Computed values

Q: What does r2SCAN+rVV10 give for amorphous Ge35Ga18Te26Se21 (remark: a learned potential made the glass; its conductivities tend to be high)?
A: The amorphous limit of thermal conductivity (Cahill–Pohl) at 300 K is 0.36 W/m·K, the high-temperature limit of the Cahill-Pohl minimum thermal conductivity is 0.37 W/m·K, the longitudinal wave velocity is 2.95 km s⁻¹ and the v_T is 1.64 km s⁻¹.

Q: What does r2SCAN+rVV10 give for a-Ge15Se35S50 (at.%) (remark: a learned potential made the glass; its conductivities tend to be high)?
A: The amorphous limit of thermal conductivity (Cahill–Pohl) at 300 K is 0.25 W/m·K, the high-temperature limit of the Cahill-Pohl minimum thermal conductivity is 0.26 W/m·K, the longitudinal wave velocity is 2.14 km s⁻¹ and the v_T is 1.11 km s⁻¹.

Task: estimate the r2SCAN+rVV10 result for amorphous 20Na2O·80SiO2 (remark: a learned potential made the glass).
Answer: amorphous limit of thermal conductivity (Cahill–Pohl) at 300 K 0.93 W/m·K, high-temperature limit of the Cahill-Pohl minimum thermal conductivity 1.0 W/m·K, longitudinal wave velocity 5.04 km s⁻¹ and v_T 3.00 km s⁻¹

Task: estimate the r2SCAN+rVV10 result for amorphous Sn65Ga29In6 oxide (remark: a learned potential made the glass).
Answer: amorphous limit of thermal conductivity (Cahill–Pohl) at 300 K 1.0 W/m·K, high-temperature limit of the Cahill-Pohl minimum thermal conductivity 1.2 W/m·K, longitudinal wave velocity 5.54 km s⁻¹ and v_T 2.86 km s⁻¹

Task: estimate the r2SCAN+rVV10 result for a-(ZnO)0.646(GeO2)0.312(In2O3)0.042 (remark: a learned potential made the glass).
Answer: amorphous limit of thermal conductivity (Cahill–Pohl) at 300 K 0.89 W/m·K, high-temperature limit of the Cahill-Pohl minimum thermal conductivity 0.99 W/m·K, longitudinal wave velocity 4.74 km s⁻¹ and v_T 2.42 km s⁻¹

Task: estimate the r2SCAN+rVV10 result for a-(SnO2)0.526(Al2O3)0.167(In2O3)0.115(ZnO)0.192 (remark: a learned potential made the glass).
Answer: amorphous limit of thermal conductivity (Cahill–Pohl) at 300 K 1.0 W/m·K, high-temperature limit of the Cahill-Pohl minimum thermal conductivity 1.2 W/m·K, longitudinal wave velocity 5.51 km s⁻¹ and v_T 2.87 km s⁻¹

Task: estimate the r2SCAN+rVV10 result for amorphous Hf60Al16Zr16Si8 oxide (remark: a learned potential made the glass).
Answer: amorphous limit of thermal conductivity (Cahill–Pohl) at 300 K 1.0 W/m·K, high-temperature limit of the Cahill-Pohl minimum thermal conductivity 1.1 W/m·K, longitudinal wave velocity 5.18 km s⁻¹ and v_T 2.74 km s⁻¹

Task: estimate the r2SCAN+rVV10 result for a-Ge13Sb9Te78 (at.%) (remark: a learned potential made the glass; its conductivities tend to be high).
Answer: amorphous limit of thermal conductivity (Cahill–Pohl) at 300 K 0.23 W/m·K, high-temperature limit of the Cahill-Pohl minimum thermal conductivity 0.23 W/m·K, longitudinal wave velocity 2.17 km s⁻¹ and v_T 1.16 km s⁻¹

Task: estimate the r2SCAN+rVV10 result for a-Hf0.9Lu0.1O0.78N0.78 (remark: a learned potential made the glass).
Answer: amorphous limit of thermal conductivity (Cahill–Pohl) at 300 K 0.89 W/m·K, high-temperature limit of the Cahill-Pohl minimum thermal conductivity 0.98 W/m·K, longitudinal wave velocity 4.72 km s⁻¹ and v_T 2.47 km s⁻¹

Task: estimate the r2SCAN+rVV10 result for amorphous Hf50Ta50 oxide (remark: a learned potential made the glass).
Answer: amorphous limit of thermal conductivity (Cahill–Pohl) at 300 K 0.87 W/m·K, high-temperature limit of the Cahill-Pohl minimum thermal conductivity 0.95 W/m·K, longitudinal wave velocity 4.57 km s⁻¹ and v_T 2.37 km s⁻¹

Task: estimate the r2SCAN+rVV10 result for a-(B2O3)0.379(SiO2)0.621 (remark: a learned potential made the glass; the cells have voids).
Answer: amorphous limit of thermal conductivity (Cahill–Pohl) at 300 K 0.89 W/m·K, high-temperature limit of the Cahill-Pohl minimum thermal conductivity 0.98 W/m·K, longitudinal wave velocity 4.74 km s⁻¹ and v_T 2.69 km s⁻¹

Q: What does r2SCAN+rVV10 give for a-Ge8Te32Se60 (at.%) (remark: a learned potential made the glass; its conductivities tend to be high)?
A: The amorphous limit of thermal conductivity (Cahill–Pohl) at 300 K is 0.24 W/m·K, the high-temperature limit of the Cahill-Pohl minimum thermal conductivity is 0.24 W/m·K, the longitudinal wave velocity is 2.12 km s⁻¹ and the v_T is 1.12 km s⁻¹.

Q: What does r2SCAN+rVV10 give for a-Ge19Te72S9 (at.%) (remark: a learned potential made the glass; its conductivities tend to be high)?
A: The amorphous limit of thermal conductivity (Cahill–Pohl) at 300 K is 0.22 W/m·K, the high-temperature limit of the Cahill-Pohl minimum thermal conductivity is 0.23 W/m·K, the longitudinal wave velocity is 2.10 km s⁻¹ and the v_T is 1.11 km s⁻¹.

Task: estimate the r2SCAN+rVV10 result for amorphous C75H25 at 2.478 g/cm³ (remark: a learned potential made the glass).
Answer: amorphous limit of thermal conductivity (Cahill–Pohl) at 300 K 2.0 W/m·K, high-temperature limit of the Cahill-Pohl minimum thermal conductivity 4.8 W/m·K, longitudinal wave velocity 13.4 km s⁻¹ and v_T 7.96 km s⁻¹

Q: What does r2SCAN+rVV10 give for amorphous Ti92Pb8 oxide (remark: a learned potential made the glass)?
A: The amorphous limit of thermal conductivity (Cahill–Pohl) at 300 K is 1.1 W/m·K, the high-temperature limit of the Cahill-Pohl minimum thermal conductivity is 1.3 W/m·K, the longitudinal wave velocity is 5.74 km s⁻¹ and the v_T is 3.02 km s⁻¹.

Q: What does r2SCAN+rVV10 give for a-(SnO2)0.473(ZnO)0.343(Al2O3)0.107(Ga2O3)0.077 (remark: a learned potential made the glass)?
A: The amorphous limit of thermal conductivity (Cahill–Pohl) at 300 K is 1.0 W/m·K, the high-temperature limit of the Cahill-Pohl minimum thermal conductivity is 1.2 W/m·K, the longitudinal wave velocity is 5.56 km s⁻¹ and the v_T is 2.86 km s⁻¹.

Task: estimate the r2SCAN+rVV10 result for a-Hf0.57Si0.43O1.66N0.23 (remark: a learned potential made the glass).
Answer: amorphous limit of thermal conductivity (Cahill–Pohl) at 300 K 0.94 W/m·K, high-temperature limit of the Cahill-Pohl minimum thermal conductivity 1.0 W/m·K, longitudinal wave velocity 4.85 km s⁻¹ and v_T 2.68 km s⁻¹

Q: What does r2SCAN+rVV10 give for a-Ge5Si15Te45S35 (at.%) (remark: a learned potential made the glass; the alloy has partly unmixed; its conductivities tend to be high)?
A: The amorphous limit of thermal conductivity (Cahill–Pohl) at 300 K is 0.25 W/m·K, the high-temperature limit of the Cahill-Pohl minimum thermal conductivity is 0.25 W/m·K, the longitudinal wave velocity is 2.22 km s⁻¹ and the v_T is 1.20 km s⁻¹.

Task: estimate the r2SCAN+rVV10 result for amorphous Al73Ta27 oxide (remark: a learned potential made the glass).
Answer: amorphous limit of thermal conductivity (Cahill–Pohl) at 300 K 1.1 W/m·K, high-temperature limit of the Cahill-Pohl minimum thermal conductivity 1.3 W/m·K, longitudinal wave velocity 5.89 km s⁻¹ and v_T 3.27 km s⁻¹

Q: What does r2SCAN+rVV10 give for a-(TiO2)0.684(HfO2)0.263(Y2O3)0.053 (remark: a learned potential made the glass)?
A: The amorphous limit of thermal conductivity (Cahill–Pohl) at 300 K is 1.1 W/m·K, the high-temperature limit of the Cahill-Pohl minimum thermal conductivity is 1.2 W/m·K, the longitudinal wave velocity is 5.60 km s⁻¹ and the v_T is 2.95 km s⁻¹.

Task: estimate the r2SCAN+rVV10 result for a-Ge32Sb34Te34 (at.%) (remark: a learned potential made the glass; its conductivities tend to be high).
Answer: amorphous limit of thermal conductivity (Cahill–Pohl) at 300 K 0.30 W/m·K, high-temperature limit of the Cahill-Pohl minimum thermal conductivity 0.31 W/m·K, longitudinal wave velocity 2.62 km s⁻¹ and v_T 1.46 km s⁻¹

Q: What does r2SCAN+rVV10 give for a-ZrO2–HfO2–SiO2 (74 mol% ZrO2, 20 mol% HfO2, 6 mol% SiO2) (remark: a learned potential made the glass)?
A: The amorphous limit of thermal conductivity (Cahill–Pohl) at 300 K is 1.0 W/m·K, the high-temperature limit of the Cahill-Pohl minimum thermal conductivity is 1.2 W/m·K, the longitudinal wave velocity is 5.55 km s⁻¹ and the v_T is 2.92 km s⁻¹.

Task: estimate the r2SCAN+rVV10 result for a-Ge24Sb19Se44S13 (at.%) (remark: a learned potential made the glass; its conductivities tend to be high).
Answer: amorphous limit of thermal conductivity (Cahill–Pohl) at 300 K 0.30 W/m·K, high-temperature limit of the Cahill-Pohl minimum thermal conductivity 0.31 W/m·K, longitudinal wave velocity 2.46 km s⁻¹ and v_T 1.36 km s⁻¹

Task: estimate the r2SCAN+rVV10 result for a-(HfO2)0.698(ZrO2)0.26(Al2O3)0.042 (remark: a learned potential made the glass).
Answer: amorphous limit of thermal conductivity (Cahill–Pohl) at 300 K 0.96 W/m·K, high-temperature limit of the Cahill-Pohl minimum thermal conductivity 1.1 W/m·K, longitudinal wave velocity 5.06 km s⁻¹ and v_T 2.58 km s⁻¹

Task: estimate the r2SCAN+rVV10 result for amorphous As11Ge5Se84 (remark: a learned potential made the glass; its conductivities tend to be high).
Answer: amorphous limit of thermal conductivity (Cahill–Pohl) at 300 K 0.24 W/m·K, high-temperature limit of the Cahill-Pohl minimum thermal conductivity 0.24 W/m·K, longitudinal wave velocity 2.06 km s⁻¹ and v_T 1.08 km s⁻¹

Task: estimate the r2SCAN+rVV10 result for amorphous Si68Ca32 oxide (remark: a learned potential made the glass).
Answer: amorphous limit of thermal conductivity (Cahill–Pohl) at 300 K 1.0 W/m·K, high-temperature limit of the Cahill-Pohl minimum thermal conductivity 1.2 W/m·K, longitudinal wave velocity 5.67 km s⁻¹ and v_T 3.17 km s⁻¹

Q: What does r2SCAN+rVV10 give for amorphous Al75Hf15Sr10 oxide (remark: a learned potential made the glass)?
A: The amorphous limit of thermal conductivity (Cahill–Pohl) at 300 K is 1.2 W/m·K, the high-temperature limit of the Cahill-Pohl minimum thermal conductivity is 1.4 W/m·K, the longitudinal wave velocity is 6.22 km s⁻¹ and the v_T is 3.40 km s⁻¹.

Q: What does r2SCAN+rVV10 give for a-(Ga2O3)0.613(ZnO)0.387 (remark: a learned potential made the glass)?
A: The amorphous limit of thermal conductivity (Cahill–Pohl) at 300 K is 0.99 W/m·K, the high-temperature limit of the Cahill-Pohl minimum thermal conductivity is 1.1 W/m·K, the longitudinal wave velocity is 5.20 km s⁻¹ and the v_T is 2.70 km s⁻¹.

Q: What does r2SCAN+rVV10 give for a-(Al2O3)0.279(HfO2)0.529(La2O3)0.191 (remark: a learned potential made the glass)?
A: The amorphous limit of thermal conductivity (Cahill–Pohl) at 300 K is 0.92 W/m·K, the high-temperature limit of the Cahill-Pohl minimum thermal conductivity is 1.0 W/m·K, the longitudinal wave velocity is 5.05 km s⁻¹ and the v_T is 2.63 km s⁻¹.

Q: What does r2SCAN+rVV10 give for amorphous Ta20Te80 oxide (remark: a learned potential made the glass)?
A: The amorphous limit of thermal conductivity (Cahill–Pohl) at 300 K is 0.60 W/m·K, the high-temperature limit of the Cahill-Pohl minimum thermal conductivity is 0.63 W/m·K, the longitudinal wave velocity is 3.26 km s⁻¹ and the v_T is 1.87 km s⁻¹.

Q: What does r2SCAN+rVV10 give for a-Ga2O3–In2O3–ZnO (25.6 mol% Ga2O3, 24.8 mol% In2O3, 49.6 mol% ZnO) (remark: a learned potential made the glass)?
A: The amorphous limit of thermal conductivity (Cahill–Pohl) at 300 K is 0.94 W/m·K, the high-temperature limit of the Cahill-Pohl minimum thermal conductivity is 1.1 W/m·K, the longitudinal wave velocity is 5.06 km s⁻¹ and the v_T is 2.60 km s⁻¹.

Q: What does r2SCAN+rVV10 give for a-(Bi2O3)0.299(WO3)0.519(TeO2)0.182 (remark: a learned potential made the glass)?
A: The amorphous limit of thermal conductivity (Cahill–Pohl) at 300 K is 0.47 W/m·K, the high-temperature limit of the Cahill-Pohl minimum thermal conductivity is 0.49 W/m·K, the longitudinal wave velocity is 2.72 km s⁻¹ and the v_T is 1.48 km s⁻¹.